Q: What does DFT-HSE06 give for Cu replacing Zr (Cu$_\text{Zr}$) in monoclinic ZrO$_2$ (overall spin moment 3 μB when the defect charge is +2, 2 μB when it is +1) (remark: the same atoms are lower as another defect; the spin is unsure; the host also self-traps holes; from an extrapolated curve; such barriers missed their lab check, and real ones can be far lower)?
A: The classical capture barrier from the configuration-coordinate curves (hole capture at charge +1) is 0.14 eV and the Marcus capture barrier (hole capture at charge +1) is 0.15 eV.

Task: estimate the DFT-r2SCAN result for the complex formed by a Li interstitial and Ge replacing Si (Li$_\text{i}$–Ge$_\text{Si}$) in alpha-quartz SiO$_2$ in P3$_2$21 (energetically preferred configuration in each charge state) (remark: not checked against measurements).
Answer: lowest principal value of the elastic dipole (positive if it expands the crystal) (charge -1, Fermi level at the valence band top) 2.8 eV, middle principal value of the elastic dipole (positive if it expands the crystal) (charge -1, Fermi level at the valence band top) 8.3 eV and highest principal value of the elastic dipole (positive if it expands the crystal) (charge -1, Fermi level at the valence band top) 14.6 eV

Q: What does r2SCAN+rVV10 give for the reaction Ge-O + NH3 → Ge-NH2 + H-O of one molecule with one Ge-O bond in amorphous GeO$_2$ network (at one 1.76 Å bond picked as typical, with the attacked Ge bonded to O at 1.74, O at 1.75, O at 1.76 and O at 1.77 Å, and the leaving O to 2 Ge at an angle of 126° to the bond, with the molecule beside it, before it reacts) (remark: a learned potential made the glass; other bonds change too)?
A: The Bader charge of the attacked Ge is 2.51 e, the Bader charge of the leaving O is -1.27 e, the Bader charge of the molecule's N is -1.24 e and the Bader charge of the transferred H is 0.47 e.

Q: What does DFT-HSE06 give for the complex formed by Ti replacing Hf and F replacing O (Ti$_\text{Hf}$–F$_\text{O}$) in HfZrO$_4$ in Pc (polar orthorhombic phase, Hf and Zr in alternate (001) planes, charge -1, spin 1, on the O site with 2 Hf and 1 Zr at a mean 2.11 Å, about C1 symmetry, nucleus: Zr with 7 O at 2.05 to 2.26 Å, 3.89 Å from the atom with the most spin) (remark: hardly checked against measurements for such a metal; the isotropic part is numerically unsure by about 3 MHz; the isotropic part lacks core polarization)?
A: The principal ⁹¹Zr hyperfine value (smallest in size) is -0.66 MHz, the principal ⁹¹Zr hyperfine value (middle in size) is -0.75 MHz and the principal ⁹¹Zr hyperfine value (largest in size) is -1.43 MHz.

Q: What does LAK on r2SCAN geometries give for an H atom (neighbours In at 1.75 Å (which has 5 O); nearest O at 2.40 and 2.48 Å) at interstitial H (charge -1; as H on metal; nearest metals In at 1.7 Å, Ga at 2.6 Å, In at 2.7 Å, Ga at 2.8 Å and Zn at 2.8 Å) in amorphous In-Ga-Zn-O (In:Ga:Zn = 1:4:1) (remark: such values missed their lab check, which had only other elements; a learned potential made the glass; usually not the lowest form at this charge)?
A: The quadrupole coupling C_Q of ²H is 0.061 MHz and the field-gradient asymmetry η is 0.10.

Q: What does r2SCAN on HSE06 geometries give for Sb replacing N (Sb$_\text{N}$) in AlN (charge -1, spin 1/2, about Cs symmetry, nucleus: Sb with 4 Al at 2.36 to 2.41 Å, part of the defect, 2.41 Å from the atom with the most spin) (remark: the isotropic part lacks core polarization; in a test radical the isotropic part was over 25% off the all-electron value)?
A: The isotropic ¹²¹Sb hyperfine coupling a is -17.2 MHz and the axial ¹²¹Sb hyperfine coupling b (A∥ = a + 2b) is 0.57 MHz.

Task: estimate the r2SCAN on HSE06 geometries result for the complex formed by Si replacing Hf and Mg replacing Hf (Si$_\text{Hf}$–Mg$_\text{Hf}$) in baddeleyite-type HfO$_2$ (charge -1, spin 1/2, about C1 symmetry, nucleus: Hf with 7 O at 2.06 to 2.24 Å, 3.06 Å from the atom with the most spin) (remark: this charge is never the stable one).
Answer: net spin on the atom (in its Voronoi cell) -0.004 electrons

Task: estimate the DD-RSH-CAM result for a Cl interstitial (Cl$_\text{i}$) in cubic La$_2$O$_3$ (remark: a lower state may be missing; a further charge may be stable; this method missed its lab check).
Answer: highest stable charge 1 e

Q: What does ωB97M-V/C-PCM//B3LYP-D4 with no outer waters and a literature proton hydration energy give for the acid dissociation [As(C$_4$H$_3$O$_6$)(OH)$_3$]⁻ ⇌ [As(C$_4$H$_2$O$_6$)(OH)$_3$]²⁻ + H⁺ in aqueous solution (ligand, in any protonation state: L-tartrate) (remark: the same calculation in ωB97M-V/SMD missed its lab check)?
A: The pKa at 25 °C is 6.9.

Task: estimate the LDA on r2SCAN+rVV10 geometries result for a hexagonal wurtzite Ga$_{0.67}$Sc$_{0.33}$N(0001) slab between the N-terminated (111) surfaces of two ZrN electrodes shorted together (ferroelectric: 8 cation layers, single domain, ordering: zigzag minority-cation chains, electrodes: rock-salt ZrN strained to the ferroelectric, interfaces: abrupt) (remark: not checked against measurements; an electrode reconstructed).
Answer: out-of-plane electric field in the film (negative if it opposes the polarization) -7.9 MV/cm

Task: estimate the r2SCAN+rVV10 on r2SCAN geometries result for cleavage along the (111) plane of cubic BN in F$\bar{4}$3m (fracture surfaces ending in B and N layers respectively, originally 1.56 Å apart) (remark: not checked against measurements).
Answer: peak traction (in rigid separation, estimated at r2SCAN's peak opening) 101.4 GPa

Q: What does CCSD(T)//ωB97X-D3(BJ) give for gaseous ZrCp(NMe2) (name: (cyclopentadienyl)(dimethylamido)zirconium) (remark: not checked against measurements)?
A: The vertical ionization energy is 5.58 eV and the adiabatic ionization energy (the cation is rearranged) is 5.21 eV.

Task: estimate the ωB97M-V/SMD//B3LYP-D4 result for Si–N bond cleavage by aqueous H$_2$PO$_4$⁻ in the silicon nitride cluster model Si(NH$_2$)F$_2$-N(SiH$_3$)$_2$ (3 additional explicit water molecules, 1 M etchant, associative mechanism) (remark: this method missed its lab check; the change with temperature is unreliable; rough, as its top isn't a saddle; ωB97M-V's Si-N barriers are far below those from measured etch rates).
Answer: Gibbs energy barrier at 80 °C (largest rise from the reactants or any minimum reached first) 40.6 kJ/mol, log10 of the Eyring rate per bond in s⁻¹ (80 °C, 1 mol/L of etchant) 6.9, Gibbs energy barrier at 160 °C (largest rise from the reactants or any minimum reached first) 56.0 kJ/mol and log10 of the Eyring rate per bond in s⁻¹ (160 °C, 1 mol/L of etchant) 6.2

Q: What does ωB97X-D3(BJ) give for the gas-phase protonolysis TS for RhCl3 + CH3C(O)OH → Rh(CH3C(O)O)Cl2 + HCl (S = 1 pathway)?
A: The Rh-Cl distance (breaking bond) is 2.43 Å, the Rh-Cl Mayer bond order (breaking bond) is 0.53, the H-O distance (breaking bond) is 1.43 Å, the H-O Mayer bond order (breaking bond) is 0.21, the Rh-O distance (forming bond) is 2.18 Å and the Rh-O Mayer bond order (forming bond) is 0.78.

Q: What does HSE06 (relaxed in HSE06) give for interstitial O in amorphous In-Ga-Zn oxide (In:Ga:Zn = 2:1:1) (at a site where it rests at charge 0 as a peroxide ion, with O bonded to In at 2.25 Å, In at 2.34 Å, and O bonded to In at 2.23 Å, In at 2.29 Å, In at 2.30 Å) (remark: a learned potential made the glass; not checked against measurements, and a related check on crystals missed; one site in one model; includes a lasting rearrangement of the glass)?
A: The effective correlation energy U is -0.90 eV.

Q: What does DD-PBE0 on HSE06 geometries give for Ga on Al's site next to N on O's site in theta-Al2O3 in C2/m (charge 0, spin 1/2, on the Al site with 4 O at a mean 1.77 Å and the O site with 3 Al at a mean 1.79 Å, about C1 symmetry, nucleus: Ga with 3 O at 1.82 to 1.86 Å and 1 N at 1.85 Å, part of the defect, 1.85 Å from the atom with the most spin)?
A: The quadrupole coupling eQVzz/h of ⁶⁹Ga is 21.4 MHz and the net spin on the atom (in its Voronoi cell) is 0.000 electrons.